Computed values

one Rh atom on a free-standing 1H-WS2 sheet with an isolated W vacancy; RPBE on r²SCAN+rVV10 geometries (remark: not checked against measurements; leaving the opening costs more); trans-sheet penetration energy barrier measured from the deepest adsorption or binding site 3.45 eV
gas-phase dissociative electron attachment e⁻ + SnCl2(NEtMe) → SnCl(NEtMe)⁻ + Cl; PBE0-D3(BJ)//ωB97X-D3(BJ) (remark: not checked against measurements); minimum energy thermochemically required for the reaction at 0 K 1.44 eV
isolated neutral P–Ni atom pair, lowest-lying state found, measured from the free-atom dissociation limit; scalar-relativistic r²SCAN (remark: not checked against measurements); pair potential V(r) at r = 0.5 Å 812.2 eV; pair potential V(r) at r = 0.6 Å 469.1 eV; pair potential V(r) at r = 0.7 Å 270.2 eV; pair potential V(r) at r = 0.8 Å 151.9 eV; pair potential V(r) at r = 0.9 Å 87.32 eV; pair potential V(r) at r = 1 Å 51.58 eV
underdense amorphous InGaZnO4 of density 5.53 g/cm³, In atom (bonded to 5 O at 2.07 to 2.20 Å), pristine, quenched model 5; HSE06 on r²SCAN geometries (remark: such values missed their lab check, which had only other elements; a learned potential made the glass); ¹¹⁵In nuclear quadrupole coupling constant (C_Q) 173 MHz
the reaction Al(CH3)3I* → Al(CH3)3* + I* on Al-terminated Al3Ta(110); harmonic transition-state theory on RPBE//rev-vdW-DF2 (remark: only an estimate, as no saddle converged); log10 of the forward rate constant in s⁻¹ at 200 °C 12.0; log10 of the forward rate constant in s⁻¹ at 300 °C 12.3; log10 of the forward rate constant in s⁻¹ at 400 °C 12.5; log10 of the reverse reaction rate per site in s⁻¹ at unit coverages and 300 °C 11.0
single Cl-for-O substitution in an amorphous oxide with cation composition In:Ga:Zn = 1:3:2, averaged across sites, EF at the CBM, relative to half the Cl2 and half the O2 energies; HSE06 (relaxed in HSE06) (remark: a learned potential made the glass; not checked against measurements; some of its traps are shallow in r2SCAN, and may ionise in a larger cell); formation energy of the defect in the -1 charge state 2.90 eV
the gas-phase dissociation CoH → Co + H; CCSD(T)//ωB97X-D3(BJ) (remark: not checked against measurements; spin-contaminated); BDE at 0 K 2.70 eV
gaseous TiCl4(CO); PBE0-D3(BJ); minimum Ti-Cl distance from the central atom to a ligand 2.177 Å; maximum Ti-Cl distance between the central atom and its ligands 2.197 Å; Ti-C bond length (central atom to ligand) 2.409 Å; IAO atomic charge at the Ti centre 1.15 e; atoms-in-molecules (AIM) charge of the central Ti atom 2.09 e
TiCl4(a) → TiCl3(a) + Cl(a) on the Si-terminated (111) face of TiSi2, Strukturbericht C54; rev-vdW-DF2 (remark: this method missed its lab check); forward barrier Ea,fwd, referenced to the adsorbed reactant 0.25 eV; apparent activation barrier, referenced to the gas-phase reactant -0.52 eV
beta-silicon nitride, C–C defect pair (C_Si–C_Si), charge -1, spin 1/2, about C1 symmetry, nucleus: Si with 4 N at 1.72 to 1.76 Å, 2.77 Å from the atom with the most spin; DD-PBE0 on HSE06 geometries (remark: this charge is never the stable one); integrated spin magnetization in the atom's Voronoi volume 0.018 electrons
SiBCN (amorphous, 8 at% H, model formula Si28B24N54C8H10), reaction Si-C + NH3 → Si-NH2 + H-C of one molecule with one Si-C bond, averaged over 3 representative bonds; r²SCAN+rVV10 (remark: barely checked against measurements; the glass is a bond-switching model; this glass's gap and easiest reactions may be those of defects; probably about 0.2 eV too low, to judge by coupled cluster on molecules; many such bonds gave no path; at some sites the attacked bond doesn't fully break; the search may have missed a lower form; at some sites a higher saddle may lie on the way; at some sites the H passes by way of another atom); transition-state energy relative to the gas-phase molecule and pristine glass 5.02 eV
CN adlayer on the Si-terminated TaSi2 (10-12) facet, in-plane cell area 1.53 nm²; r²SCAN+rVV10//rev-vdW-DF2 (remark: not checked against measurements; the surface itself rearranges; at best metastable in rev-vdW-DF2); average formation energy ΔE_form per adsorbed species at 9.2 adsorbates/nm², with gaseous CH4, NH3 and H2 as references 2.75 eV